First-principles data

| compound | symmetry | system | theory | remark | result |
|---|---|---|---|---|---|
| initially bare amorphous HfO2, with O replaced by 2 F at 7.5 per nm² | - | recoil ejection of HfF from the surface, simulated at 0 K in a 1.19 nm² cell, one trajectory: HfF (1 Hf-O and 5 Hf-F bonds to the surface, Hf 2.21 Å below the highest atom) kicked as a whole along the outward normal with 15.19 eV, the departing fragment being the kicked atoms plus any ligands held on them, less any that have broken away | r2SCAN molecular dynamics | may be off, as the trajectory didn't conserve energy well; a learned potential made the glass | magnetic moment within the departing fragment's atomic spheres (at 14.75 fs) 0.00 μB; magnetic moment within the departing fragment's atomic spheres (at 27.58 fs) 0.00 μB; magnetic moment within the departing fragment's atomic spheres (at 46.87 fs) 0.00 μB; magnetic moment within the departing fragment's atomic spheres (at 65.16 fs) 0.00 μB; magnetic moment within the departing fragment's atomic spheres (at 87.57 fs) 0.00 μB; magnetic moment within the departing fragment's atomic spheres (at 116.18 fs) 0.00 μB |
| adsorbate-free Cu(111) | - | Cl atom (in Cl4W; bonded to W, and to 2 Cu of the surface) of the adsorbed product of the step WCl5 → WCl4* + Cl*, adsorbed at an areal density of 1.14/nm² | r2SCAN ΔSCF on r2SCAN+rVV10 geometries | its lab check passed, but had no case like this; may be in another magnetic state; the product may have lower forms | core-level Cl 2p3/2 binding energy (from the Fermi level, calibrated to one measured line) 198.21 eV |
| amorphous In-Ga-Zn oxide (In:Ga:Zn = 1:1:4) | - | Zn atom (neighbours O at 1.94, 2.00 and 2.01 Å; H at 1.57 Å; nearest metal Zn at 2.85 Å; 1.57 Å from the defect) at an O vacancy with one H 3.6 Å away (charge -1; as H on metal; the missing O was bonded to 2 In and 2 Zn; the metals nearest to the vacant site are In at 1.8 Å, In at 2.1 Å, Zn at 2.3 Å, Zn at 2.4 Å and In at 3.5 Å) | r2SCAN ΔSCF | not checked against measurements; a learned potential made the glass; it may ionize in a larger cell; metals trap two of the electrons, and in HSE06 such forms are almost never as stable as charge +1; without the cell's charged background, about 0.2 eV higher per unit of positive charge | core-level Zn 2p binding-energy shift (relative to its element's mean in the defect-free film) 0.04 eV |
| amorphous Ga-Zn oxide (Ga:Zn = 1:5) | - | O atom (bonded to 1 Ga and 3 Zn; 3.39 Å from the defect) at an O vacancy (charge +2; the missing O was bonded to 1 Ga and 3 Zn; nearest metals Zn at 2.3 Å, Zn at 2.4 Å, Zn at 2.5 Å, Ga at 3.1 Å and Zn at 3.4 Å) | r²SCAN | not checked against measurements; a learned potential made the glass; includes a lasting rearrangement of the glass; without the cell's charged background, about 0.2 eV higher per unit of positive charge; with the core hole its sign may differ | initial-state O 1s binding-energy shift (relative to its element's mean in the defect-free film) 0.91 eV; initial-state O 1s binding-energy shift (relative to the same atom without the defect) 0.30 eV |
| α-Al2O3(0001), hydroxylated, 15.3 bridging OH groups/nm² | - | reaction O-H* + V(NMe2)4 → O-V(NMe2)3* + HNMe2 (first ligand exchange), 1.37 nm² surface cell | r2SCAN+rVV10 | - | H-N distance at the transition state (a bond that the reaction forms) 1.04 Å; V-O distance at the transition state (a bond that the reaction forms) 2.85 Å; O-H distance at the transition state (a bond that the reaction breaks) 1.95 Å; V-N distance at the transition state (a bond that the reaction breaks) 2.12 Å; lower bound on the transition state's imaginary frequency 33 cm-1 |
| amorphous In-Ga-Zn-O (In:Ga:Zn = 1:1:2) | - | Ga atom (neighbours O at 1.84, 1.84, 1.88 and 2.11 Å; H at 1.90 Å; nearest metal Zn at 2.94 Å; 1.9 Å from the defect) at an O vacancy holding one H (charge 0; as H on metal; the missing O was bonded to 1 In, 1 Ga and 2 Zn; nearest metals In at 1.6 Å, Zn at 2.3 Å, Zn at 2.4 Å, Ga at 2.4 Å and Ga at 3.5 Å) | r²SCAN | not checked against measurements; a learned potential made the glass; this method's Ga and In couplings were 30 to 70% too small in two measured radicals; the isotropic part lacks core polarization; this form is never the stable one in HSE06 | isotropic ⁶⁹Ga hyperfine coupling 94.0 MHz; principal ⁶⁹Ga hyperfine value (smallest in size) 79.0 MHz; principal ⁶⁹Ga hyperfine value (middle in size) 81.0 MHz; principal ⁶⁹Ga hyperfine value (largest in size) 121 MHz |
| gallium zinc oxide (amorphous, 1 Ga per 1 Zn) | - | O atom (bonded to 1 Ga and 2 Zn; 3.57 Å from the defect) at an O vacancy holding one H (charge +1; as H on metal; the missing O was bonded to 2 Ga and 1 Zn; nearest metals Ga at 1.5 Å, Ga at 2.1 Å, Zn at 2.3 Å, Ga at 3.3 Å and Ga at 3.4 Å) | r²SCAN | such values missed their lab check; a learned potential made the glass | quadrupole coupling C_Q of ¹⁷O 5.27 MHz; field-gradient asymmetry η 0.09 |
| trinickel silicide | #221 | Ti hopping between interstitial positions | r²SCAN | not checked against measurements | migration barrier (in all three dimensions) 1.52 eV; solution energy at the highest saddle (against bulk Ti) 4.71 eV; energy of the true interstitial above the lowest form, where it takes a host atom's site 1.39 eV; migration barrier as a true interstitial, never resting on a host atom's site 1.65 eV |
| surface reaction cyclo[CH(SiCl)CHCHCHCH](ads) → cyclo[CH(Si)CHCHCHCH](ads) + Cl(ads) on Ti5Si3(0001) with mixed Si/Ti termination | - | - | harmonic transition-state theory on RPBE//rev-vdW-DF2 | the program warned about an electronic state | log10 of the forward rate constant in s⁻¹ (200 °C) 12.4; log10 of the forward rate constant in s⁻¹ (300 °C) 12.4; log10 of the forward rate constant in s⁻¹ (400 °C) 12.4; log10 of the backward rate constant in s⁻¹ (300 °C, per site at unit coverages) 2.4 |
| monoclinic ZrO2 | P21/c | Mg on Zr's site, net spin 1 μB at charge -1 and 0 μB at charge -2 | r²SCAN | one charge is never the lowest (negative U); the host also self-traps holes; such energies were too low in their lab check | vertical photoionization energy (hole release from charge -1) 1.46 eV |
| BP | F-43m | in shear on (111) along [-1-12], other stresses relaxed | r²SCAN | - | strain energy (at 21% shear strain) 276.0 meV/atom; strain energy (at 24.5% shear strain) 372.6 meV/atom; strain energy (at 26.2% shear strain) 423.8 meV/atom; strain energy (at 28% shear strain) 474.7 meV/atom; strain energy (at 31.5% shear strain) 560.6 meV/atom |
| SiOCN (amorphous, 11 at% H, model formula Si40O40N18C10H14) | - | reaction Si-O + CH3OH → Si-OCH3 + H-O of one molecule with one Si-O bond, at one 1.68 Å bond picked for a low product, with the attacked Si bonded to 2 O, 1 N and 1 C, and the leaving O to 2 Si at an angle of 153° to the bond, in the product | r2SCAN+rVV10 | the glass is a bond-switching model | Bader charge of the attacked Si 3.04 e; Bader charge of the leaving O -1.50 e; Bader charge of the molecule's O -1.39 e; Bader charge of the transferred H 0.66 e |
| subsurface interstitial N under the Al/Ni-terminated NiAl(110) surface | - | the most weakly bound atom of an adsorbed layer of 5.7 N atoms/nm² (4 per cell), with the others left on the surface, most stable site 2.15 to 4.3 Å deep | rev-vdW-DF2 | - | height of N above the clean surface's top atoms -2.20 Å; distance from N to the nearest Ni 1.89 Å; distance from N to the nearest Al 1.90 Å; distance from N to the nearest other N of the layer 3.16 Å; Bader charge of N -1.99 e |
| cubic SrTiO3 (Pm-3m) with H on 2.08% of the O sites (1.0×10²¹ cm⁻³) | - | periodic array of neutral dopants, at the undoped r2SCAN lattice, no spin-orbit coupling | HSE06 on r2SCAN geometries | not checked against measurements | Fermi level above the conduction band edge (undoped host with as many electrons in jellium) 0.178 eV |
| an extra Ge atom in phosphosilicate glass with one P to eight Si | - | charge 0, mean over cells' lowest sites | r2SCAN+rVV10 on r2SCAN geometries | not checked against measurements; the glass is a bond-switching model | solution energy (against bulk Ge) 1.52 eV; solution energy (against a free Ge atom) -2.53 eV |
| amorphous InGaZnO4 bearing OH, reconstructed and then loaded with 3.4 HF per square nanometre | - | recoil ejection of Zn from the surface, kick along the outward normal to the Zn atom, which has 3 Zn-O and 1 Zn-F bonds to the surface and lies 1.29 Å below the highest atom, 1.16 nm² cell at 0 K, one trajectory after a recoil of 10.38 eV, the departing fragment being the kicked atoms with any ligands that hung on them, less any that have broken away | r2SCAN molecular dynamics | may be off, as the trajectory didn't conserve energy well; a learned potential made the glass | rise of the departing fragment (at 194.8 fs) 3.51 Å; rise of the departing fragment (at 221.8 fs) 4.02 Å; rise of the departing fragment (at 251.83 fs) 4.51 Å; rise of the departing fragment (at 285.1 fs) 5.01 Å |